First-principles data

Compound & Case & Functional & Remark & Result \\
\hline
the aqueous cleavage of the Si-O bond of Si(CH3)(OH)2-OSiH3 (a cluster model of a low-k organosilicate) by water & 4 further explicit waters, in pure water, associative path & PBE0-D3(BJ)/SMD//B3LYP-D4 & this method missed its lab check & Gibbs free energy of activation ΔG‡ at 25 °C for the greatest climb from the reactants or any previously reached minimum 99.0 kJ mol⁻¹; log10 of the reaction rate per bond in 1/s from the Eyring equation for pure water at 25 °C -4.5 \\
Si–O bond cleavage in SiF3-OSi(OH)3 (a cluster model of SiO2) by HF2⁻ in aqueous solution & 1 extra explicit H2O, etchant concentration 1 mol/L, stepwise via adduct & LC-ωPBE-D3(BJ)/SMD//B3LYP-D4 & this method missed its lab check; with so few waters the barrier may be far off & Gibbs free energy of activation ΔG‡ at 25 °C for the greatest climb from the reactants or any previously reached minimum 36.1 kJ mol⁻¹; log10(k_Eyring/s⁻¹) per bond at 25 °C with 1 mol/L etchant 6.5 \\
acid hydrolysis of the Ti–O bond in the TiO2 cluster model Ti(OH)F2-OTi(OH)3 by aqueous H3O⁺ & hydrolysis reaction, 3 additional explicit waters, etchant concentration 1 mol/L & LC-ωPBE-D3(BJ)/SMD//B3LYP-D4 & this method missed its lab check; the metal has fewer neighbors than in many solids, so may react far more easily than its film; the metal may hold too few waters; ωB97M-V's barriers on metals are below measured ones; forms with a further bridge, which can be much lower, were left out & Gibbs free energy of activation ΔG‡ at 25 °C for the greatest climb from the reactants or any previously reached minimum 43.3 kJ mol⁻¹; log10(k_Eyring/s⁻¹) per bond at 25 °C with 1 mol/L etchant 5.2 \\
acid hydrolysis of the Ge–O bond in the GeO2 cluster model Ge(OH)3-OGe(OH)3 by aqueous H3O⁺ & explicit solvation by 6 further H2O, 1 mol dm⁻³ etchant, associative mechanism as an alternative to the lowest route found & LC-ωPBE-D3(BJ)/SMD//B3LYP-D4 & this method missed its lab check; probably too high, as the hydronium must stay beside the bond & Gibbs free energy of activation ΔG‡ at 25 °C for the greatest climb from the reactants or any previously reached minimum 72.2 kJ mol⁻¹ \\
the aqueous cleavage of the Si-Si bond of Si(SiH3)F2-SiH3 (a cluster model of silicon) by water & 6 further explicit waters, in pure water, associative path & ωB97M-V/C-PCM//B3LYP-D4 & this method missed its lab check & Gibbs free energy of activation ΔG‡ at 25 °C for the greatest climb from the reactants or any previously reached minimum 78.9 kJ mol⁻¹; log10 of the reaction rate per bond in 1/s from the Eyring equation for pure water at 25 °C -1.0 \\
the aqueous cleavage of the Si-Si bond of SiF2-Si on an edge of a ten-atom cage cut from silicon and capped with H, as on a (100) face (a cluster model of silicon) by HF with H3O⁺ & 3 further explicit waters, etchant at 1 mol/L, its parts already together, associative path & r²SCAN-D4/SMD//B3LYP-D4 & this method missed its lab check; B3LYP-D4 and ωB97M-V disagree, so the saddle may be misplaced & Gibbs free energy of activation ΔG‡ at 25 °C for the greatest climb from the reactants or any previously reached minimum 99.4 kJ mol⁻¹; log₁₀(k_TST/s⁻¹) per bond (25 °C, [preassociated etchant] = 1 M) -4.6 \\
oxidation of the Si-Si bond in the silicon cluster model SiH2F-SiH3 by H2SO5 in aqueous solution & microsolvated by 3 additional waters, 1 M etchant with its components preassociated, oxidation via a stepwise route & PBE0-D3(BJ)/SMD//B3LYP-D4 & this method missed its lab check & Gibbs free energy of activation ΔG‡ at 25 °C for the greatest climb from the reactants or any previously reached minimum 81.0 kJ mol⁻¹; log₁₀(k_TST/s⁻¹) per bond (25 °C, [preassociated etchant] = 1 M) -1.4 \\
Si cluster model SiH(SiH3)2-H undergoing Si-H oxidation by H2O2 in water & with 4 extra explicit solvent waters and 1 molar etchant, an alternative (concerted oxidation) to the lowest-lying pathway found & r²SCAN-D4/SMD//B3LYP-D4 & this method missed its lab check & Gibbs free energy of activation ΔG‡ at 25 °C for the greatest climb from the reactants or any previously reached minimum 101.4 kJ mol⁻¹ \\
acid hydrolysis of the Ge–Si bond in the SiGe cluster model GeH(OH)2-SiH3 by aqueous H3O⁺ & dissociative mechanism, 3 additional explicit waters, etchant concentration 1 mol/L & r²SCAN-D4/SMD//B3LYP-D4 & this method missed its lab check; probably too high, as the hydronium must stay beside the bond; ωB97M-V's barriers for Ge and SiGe are far above those from measured etch rates & Gibbs free energy of activation ΔG‡ at 25 °C for the greatest climb from the reactants or any previously reached minimum 186.8 kJ mol⁻¹; log10(k_Eyring/s⁻¹) per bond at 25 °C with 1 mol/L etchant -19.9 \\
the aqueous cleavage of the Si-O bond of SiF3-OGa(OH)2(H2O) (a cluster model of a silicate of Ga) by OH⁻ & 3 further explicit waters, etchant at 1 mol/L, associative path & ωB97M-V/SMD//B3LYP-D4 & this method missed its lab check; the vibrations don't confirm a saddle; the metal has fewer neighbors than in many solids, so may react far more easily than its film; the metal may hold too few waters; forms with a further bridge, which can be much lower, were left out & Gibbs free energy of activation ΔG‡ at 25 °C for the greatest climb from the reactants or any previously reached minimum 34.9 kJ mol⁻¹; log10(k_Eyring/s⁻¹) per bond at 25 °C with 1 mol/L etchant 6.7 \\
cleavage of the Si–N bond of the silicon nitride cluster model SiF3-N(SiH3)2 by HF in aqueous solution & microsolvated by 2 extra waters, 1 mol/L etchant, associative route & LC-ωPBE-D3(BJ)/SMD//B3LYP-D4 & this method missed its lab check; ωB97M-V's Si-N barriers are far below those from measured etch rates & Gibbs free energy of activation ΔG‡ at 25 °C for the greatest climb from the reactants or any previously reached minimum 35.1 kJ mol⁻¹; log10(k_Eyring/s⁻¹) per bond at 25 °C with 1 mol/L etchant 6.6 \\
the aqueous cleavage of the Sn-O bond of SnF3-OSn(OH)3 (a cluster model of SnO2) by F⁻ & 3 further explicit waters, etchant at 1 mol/L, a path on which the metal first binds the new group & r²SCAN-D4/SMD//B3LYP-D4 & this method missed its lab check; rough, as its top isn't a saddle; the metal has fewer neighbors than in many solids, so may react far more easily than its film; the metal may hold too few waters; ωB97M-V's barriers on metals are below measured ones; forms with a further bridge, which can be much lower, were left out & Gibbs free energy of activation ΔG‡ at 25 °C for the greatest climb from the reactants or any previously reached minimum 81.7 kJ mol⁻¹; log10(k_Eyring/s⁻¹) per bond at 25 °C with 1 mol/L etchant -1.5 \\